First-principles data

According to r2SCAN+rVV10, anticotunnite Cs$_{2}$S(100) covered by hexagonal Mo$_{2}$GaC(0001) has a minimum interfacial distance of 3.31 angstrom and an interfacial dipole of 2.35 eV.
According to r2SCAN+rVV10, Pm-3m Sr3SnO(100) on I-42d MgGeAs2(100) has a minimum interfacial distance of 1.97 angstrom and an interfacial dipole of -0.853 eV.
According to r2SCAN+rVV10, half-Heusler HoNiSb(110) covered by cubic CoSi$_{2}$(110) has a minimum interfacial distance of 2.24 angstrom and an interfacial dipole of 1.32 eV.
According to r2SCAN+rVV10, t-HfO$_{2}$(001) covered by H-phase Ti$_{2}$AlN(0001) has a minimum interfacial distance of 2.05 angstrom and an interfacial dipole of 0.915 eV.
At the r2SCAN+rVV10 level, ζ-Fe2N-type V$_{2}$C(110) covered by body-centered cubic Na(110) shows a minimum interfacial distance of 2.56 angstrom.
According to r2SCAN+rVV10, monoclinic Cu$_{2}$GeSe$_{3}$(010) covered by cubic TiW(110) [bcc (110)], lattice match 2 has a minimum interfacial distance of 2.49 angstrom and an interfacial dipole of -0.0965 eV.
At the r2SCAN+rVV10 level, orthorhombic MgTi$_{2}$O$_{5}$(001) covered by hexagonal WC(11$\bar{2}$0), lattice match 2 shows a minimum interfacial distance of 2.00 angstrom and an interfacial dipole of 0.374 eV.
According to r2SCAN+rVV10, orthorhombic YGe$_{3}$(010) covered by hexagonal Ta$_{4}$AlC$_{3}$(0001) has a minimum interfacial distance of 2.70 angstrom.
At the r2SCAN+rVV10 level, orthorhombic YCuS$_{2}$(100) covered by orthorhombic Cu$_{2}$SnTe$_{3}$(010), lattice match 2 shows a minimum interfacial distance of 2.31 angstrom and an interfacial dipole of -0.396 eV.
According to r2SCAN+rVV10, hexagonal WS$_{2}$(0001) covered by hexagonal Ta$_{4}$AlC$_{3}$(0001) has a minimum interfacial distance of 2.51 angstrom and an interfacial dipole of 0.465 eV.
According to r2SCAN+rVV10, tetragonal BaO$_{2}$(001) covered by face-centered cubic Pd(100) has a minimum interfacial distance of 2.37 angstrom and an interfacial dipole of 1.60 eV.
At the r2SCAN+rVV10 level, orthorhombic AlTaO$_{4}$(010) covered by hexagonal C(0001) shows a minimum interfacial distance of 3.04 angstrom and an interfacial dipole of -0.321 eV.
At the r2SCAN+rVV10 level, tetragonal La$_{2}$Pd$_{2}$O$_{5}$(110) covered by hexagonal Mg(0001) shows a minimum interfacial distance of 1.90 angstrom and an interfacial dipole of 0.929 eV.
At the r2SCAN+rVV10 level, rhombohedral KPrTe$_{2}$(10$\bar{1}$4) covered by face-centered cubic Au(111), lattice match 3 shows a minimum interfacial distance of 2.83 angstrom and an interfacial dipole of 1.50 eV.
At the r2SCAN+rVV10 level, monoclinic YTaO$_{4}$(010) covered by face-centered cubic Au(111) shows a minimum interfacial distance of 2.57 angstrom and an interfacial dipole of 0.475 eV.
According to r2SCAN+rVV10, cubic Ba$_{2}$MgWO$_{6}$(100) covered by B2 TmTl(100) has a minimum interfacial distance of 2.30 angstrom and an interfacial dipole of 0.260 eV.
At the r2SCAN+rVV10 level, R32 Ni3S2(01-12) on R-3m SrZrN2(10-14), fit 2 shows a minimum interfacial distance of 1.89 angstrom and an interfacial dipole of 2.64 eV.
According to r2SCAN+rVV10, orthorhombic Sr$_{2}$Ta$_{2}$O$_{7}$(010) covered by face-centered cubic Au(110) has a minimum interfacial distance of 2.53 angstrom and an interfacial dipole of 0.575 eV.
At the r2SCAN+rVV10 level, P63/mmc NbSe2(0001) on Fd-3m Si(110), fit 3 shows a minimum interfacial distance of 2.35 angstrom and an interfacial dipole of 1.15 eV.
According to r2SCAN+rVV10, cubic SrTiO$_{3}$(100) covered by hexagonal ScB$_{2}$(0001), lattice match 3 has a minimum interfacial distance of 2.05 angstrom and an interfacial dipole of 0.190 eV.
According to r2SCAN+rVV10, pyrochlore Gd$_{2}$Sn$_{2}$O$_{7}$(110) covered by body-centered cubic Na(110) has a minimum interfacial distance of 2.16 angstrom and an interfacial dipole of -0.914 eV.
At the r2SCAN+rVV10 level, hexagonal WS$_{2}$(0001) covered by cubic InSb(111)A shows a minimum interfacial distance of 3.33 angstrom.
At the r2SCAN+rVV10 level, palmierite-type Ba$_{3}$P$_{2}$O$_{8}$(0001) covered by face-centered cubic Pd(111) shows a minimum interfacial distance of 2.77 angstrom and an interfacial dipole of 2.42 eV.
According to r2SCAN+rVV10, rhombohedral NaTlO$_{2}$(10$\bar{1}$4) covered by monoclinic Ta$_{2}$Se$_{3}$(10$\bar{1}$) has a minimum interfacial distance of 1.80 angstrom and an interfacial dipole of 0.681 eV.